| formula | space group | system | method | remark | conduction-band effective mass [m_e] | experimental value |
|---|---|---|---|---|---|---|
| Al$_{2}$Te$_{3}$ | I4$_{1}$md | - | PBEsol | - | 0.36 | - |
| ordered Ga$_{0.25}$Al$_{0.75}$P$_{0.75}$As$_{0.25}$ | R3m | - | r²SCAN | - | 0.33 | - |
| RbTlZn$_{2}$P$_{2}$ | P$\bar{3}$m1 | - | PBEsol | - | 0.29 | - |
| PbS | P6$_{3}$mc | -2% (0001) biaxial strain | rev-vdW-DF2 | - | 0.14 | PbS (Fm-3m): electron mass 0.16 m_e (300 K, n-type, 1-17e17 cm-3, apparent Faraday mass assuming spherical energy surfaces, Faraday rotation) |
| CsLiSe | Cmcm | - | r²SCAN | - | 0.35 | - |
| ordered In$_{0.5}$Ga$_{0.5}$S | P3m1 | fixed InGaSe$_{2}$ cell | PBEsol+D3(BJ) | - | 0.20 | - |
| NaLi2LaP2 | P-3m1 | - | vdW-DF2 | - | 0.57 | - |
| ordered ZnPb$_{2}$I$_{5.5}$Br$_{0.5}$ | Pm | - | LDA | - | 0.32 | - |
| K$_{2}$Ga$_{2}$As$_{3}$ | P2$_{1}$/c | - | r2SCAN+SOC | - | 0.19 | - |
| BaMgBiF | P4/nmm | - | r²SCAN | - | 0.34 | - |
| C$_{14}$N$_{2}$H$_{6}$SeS | P1 | - | HSE06+D3(BJ) | - | 0.44 | - |
| Ba$_{5}$Hf$_{4}$O$_{13}$ | I4/mmm | - | r²SCAN | - | 0.52 | - |
| ordered K$_{1.5}$Rb$_{1.5}$H$_{2}$Cl | C2 | - | r2SCAN+D4+SOC | - | 0.64 | - |
| Ba2Ag2S2Se | C2/m | - | r²SCAN | - | 0.31 | - |
| C$_{16}$H$_{10}$ZnN$_{4}$O$_{2}$ | P$\bar{1}$ | - | rVV10 | doubtful | 5.03 | - |
| Sr$_{2}$ScAuO$_{6}$ | Fm$\bar{3}$m | under 3 GPa pressure | PBEsol | doubtful | 0.51 | - |
| Ag2Mo2O7 | P-1 | -1% biaxial strain in the (100) plane | r²SCAN | - | 2.43 | - |
| In$_{4}$Al$_{2}$P$_{5}$As | P3m1 | biaxially strained by +1.6% in the (0001) plane, cell otherwise fixed | PBEsol | - | 0.07 | - |
| Cd$_{7}$STe$_{6}$ | R3m | - | vdW-DF | - | 0.07 | - |
| orthorhombic tridymite (SiO2) | C2221 | -2% uniaxial strain along [100] | HSE06 | - | 0.54 | SiO2 (amorphous): electron mass 0.5 m_e (film, tunnelling effective mass, thermally grown thin oxide, Fowler-Nordheim tunnelling) |
| WSSe | Pm | - | rev-vdW-DF2 | doubtful | 0.50 | - |
| LaSc$_{3}$O$_{6}$ | R$\bar{3}$ | - | r²SCAN | - | 1.54 | - |
| SbGaO3 | Pm-3m | - | mBEEF | - | 0.18 | - |
| ordered ZrSn$_{0.5}$Si$_{0.5}$O$_{4}$ | Imm2 | - | PBEsol | - | 0.46 | - |